Computed values

formula; symmetry; theory; remark; formation energy [eV per atom]; measured
Li₄Tl₂CSe; R-3m, No. 166; AM05; -; 0.1; -
VN; F-43m; PET-OMat-S (machine-learned potential); -; -0.9; VN (cubic, Fm-3m): formation enthalpy = -217.1 kJ/mol (298 K)
CsPbClBr₂; P4/mmm, No. 123; DFT (LDA); -; -1.7; -
aluminum tantalate; P2/c, No. 13; SevenNet-0 (machine-learned potential); -; -3.0; -
TaSbSe₅; Cmcm, No. 63; DFT (PBE); doubtful: it includes the strain energy of another functional's geometry; 0.0; -
MoVS₄; P-6m2, No. 187; SevenNet-0 (machine-learned potential); doubtful: it includes the strain energy of another functional's geometry; -0.9; -
Sc₄GaN₅; Immm, No. 71; SevenNet-0 (machine-learned potential); -; -1.6; -
LiC; F-43m, No. 216; WC; doubtful: it includes the strain energy of another functional's geometry; 2.5; Li2C2 (orthorhombic, Immm): formation enthalpy = -14.2 kcal/mol, or -0.154 eV/atom
ScTiGa₂; Pmm2, No. 25; DFT (PBE); doubtful: it includes the strain energy of another functional's geometry; -0.3; -
W₂MoSnS₈; P-6m2, No. 187; rev-vdW-DF2; -; -0.7; -
K₄PBr; R-3m, No. 166; DFT (r2SCAN); -; -0.9; -
CrTaTe₄; Cmmm, No. 65; DFT (PBE); doubtful: it includes the strain energy of another functional's geometry; -0.1; -
Mg₂GeO₂Te₂; Cm, No. 8; PBE+D3(BJ); doubtful: it includes the strain energy of another functional's geometry; -1.2; -
InAlSbAs; R3m, No. 160; revPBE; -; -0.2; -
ZnBi2SnO6; R3; DFT (PBE); doubtful: it includes the strain energy of another functional's geometry; -1.4; -
LiTlBr₂; P4/mmm, No. 123; DFT (PBE); -; -1.1; -